Q: What does TASK on r2SCAN+rVV10 geometries give for a short-circuited Mo(110)/Hf$_{0.5}$Zr$_{0.5}$O$_{2}$(100)/Mo(110) capacitor with a tetragonal (P42/nmc) film (8 cation planes thick, ordered alloy, clamped to the polar phase's lattice, pseudocubic indices, fourfold axis in the plane along the polar phase's long axis, bcc Mo strained to fit the film, abrupt single-domain model) (remark: not checked against measurements)?
A: The out-of-plane electric field strength in the film is 0.1 MV/cm.

Q: What does PBEsol on r2SCAN+rVV10 geometries give for a hexagonal wurtzite AlN(0001) slab between the Ti-terminated (111) surfaces of two TiN electrodes shorted together (8 cation planes thick, rock-salt TiN strained to fit the film, abrupt single-domain model) (remark: not checked against measurements; sensitive to spin)?
A: The electric field across the film thickness (negative when opposing the polarisation) is 1.6 MV/cm.

Q: What does r2SCAN+rVV10 give for a (001)-oriented SrRuO$_{3}$/P4mm-KNbO$_{3}$/SrRuO$_{3}$ heterostructure with RuO$_{2}$-terminated electrodes under short-circuit boundary conditions (17 cation planes thick, ending in KO, cubic perovskite SrRuO3 strained to fit the film, abrupt single-domain model) (remark: not checked against measurements; sensitive to spin)?
A: The electric field across the film thickness (negative when opposing the polarisation) is -2.7 MV/cm.

Task: estimate the PBEsol on r2SCAN+rVV10 geometries result for a short-circuited capacitor of tetragonal P4mm BaTiO$_{3}$(001) with Rh-terminated RhAl(001) electrodes (16 cation planes thick, ending in TiO2 below and BaO above, CsCl-type RhAl strained to fit the film, abrupt single-domain model, polarized toward the top interface) (remark: not checked against measurements; the electrode is strained by up to 5.7%; a band edge may be pinned at the Fermi level).
Answer: electric field across the film thickness (negative when opposing the polarisation) 0.6 MV/cm

Task: estimate the LDA on r2SCAN+rVV10 geometries result for a shorted capacitor of polar (Pca21) Hf0.5Zr0.5O2 (001) between Ti-ended TiN(111) electrodes (10 cation planes thick, ordered alloy, rock-salt TiN strained to fit the film, abrupt single-domain model, polarization counted from cubic fluorite) (remark: not checked against measurements; the film became distorted at an interface).
Answer: electric field across the film thickness (negative when opposing the polarisation) -1.1 MV/cm

Q: What does TASK on r2SCAN+rVV10 geometries give for a (001)-oriented SrRuO$_{3}$/P4mm-PbTiO$_{3}$/SrRuO$_{3}$ heterostructure with RuO$_{2}$-terminated electrodes under short-circuit boundary conditions (17 cation planes thick, ending in PbO, cubic perovskite SrRuO3 strained to fit the film, abrupt single-domain model, with Ba in place of all the outermost cations at its top interface, polarized toward the top interface) (remark: not checked against measurements; carriers spilled into the film in r2SCAN+rVV10, so barriers and fields reflect a pinned band edge, not the interface)?
A: The electric field across the film thickness (negative when opposing the polarisation) is -5.0 MV/cm.

Q: What does PBEsol on r2SCAN+rVV10 geometries give for a hexagonal wurtzite Zn$_{0.67}$Mg$_{0.33}$O(0001) slab between the Ta-terminated (111) surfaces of two TaN electrodes shorted together (8 cation planes thick, ordered alloy with zigzag chains of the rarer cation, rock-salt TaN strained to fit the film, single domain) (remark: not checked against measurements; an interface reacted; carriers spilled into the film in r2SCAN+rVV10, so barriers and fields reflect a pinned band edge, not the interface)?
A: The electric field across the film thickness (negative when opposing the polarisation) is -2.4 MV/cm.

Task: estimate the r2SCAN+rVV10 result for a shorted capacitor of tetragonal (P4mm) PbZr0.5Ti0.5O3 (001) between SrO-ended SrMoO3(001) electrodes (17 cation planes thick, ending in (Zr,Ti)O2, ordered alloy, cubic perovskite SrMoO3 strained to fit the film, abrupt single-domain model) (remark: not checked against measurements; carriers spilled into the film in r2SCAN+rVV10, so barriers and fields reflect a pinned band edge, not the interface).
Answer: electric field across the film thickness (negative when opposing the polarisation) -5.5 MV/cm